First-principles data

| Formula | Case | Theory | Remark | Work function with the adsorbate [eV] |
|---|---|---|---|---|
| bare Pd(111) | reacted Si2Cl6 (split into Cl3Si (on Pd), 2 × Cl (on Pd) and ClSi (on Pd)), coverage 0.95 per nm² | r²SCAN on r²SCAN+rVV10 geometries | other products may be lower | 5.59 |
| TiN(111) with a complete NH monolayer at the would-be N positions | adsorbed product of the step N-H* + AlCl3 → N-AlCl2* + HCl, adsorbate coverage of 1.08 per nm² | r²SCAN on r²SCAN+rVV10 geometries | an idealized termination; the product may have lower forms | 4.44 |
| clean (110) surface of tantalum | reacted trisilylamine (split into H3NSi3 (on Ta) and 6 × H (on Ta)), adsorbate coverage of 0.81 per nm² | r²SCAN on r²SCAN+rVV10 geometries | other products may be lower | 4.46 |
| bare C54-TiSi2(001) | reacted PCl3 (split into P (on Si and Ti) and 3 × Cl (on Ti)), coverage 0.64 per nm² | r²SCAN on r²SCAN+rVV10 geometries | the thin slab distorts; the surface is metastable, as it has a lower form; other products may be lower | 4.83 |